1. a 4-atom Mn cluster on Ta(110), lowest flat-lying form: r2SCAN+rVV10 minimum Mn-Mn interatomic distance in the cluster 2.93 Å, shortest interatomic distance to Ta in the surface 2.64 Å, sum of the Bader charges of the cluster atoms -0.23 e, Σm_Hirshfeld over the cluster atoms (spin only) 16.4 Bohr magnetons, binding energy of the cluster to the surface, relative to the free cluster in the same frozen geometry (positive if bound) 11.28 eV
2. cluster of 2 Mn atoms on the 2×1-reconstructed Si(100) surface with one H adsorbed on each dimer atom, most stable isomer identified, with any surface reaction: r2SCAN+rVV10 (remark: an atom lies within the surface; the lowest form lies wholly beneath the top layer; it reacts with the surface, and a lower structure may well be missing) minimum Mn-Mn interatomic distance in the cluster 2.90 Å, shortest interatomic distance to Si in the surface 2.40 Å, sum of the Bader charges of the cluster atoms 1.03 e, Σm_Hirshfeld over the cluster atoms (spin only) 6.2 Bohr magnetons, binding energy of the cluster to the surface, relative to the free cluster in the same frozen geometry (positive if bound) 3.40 eV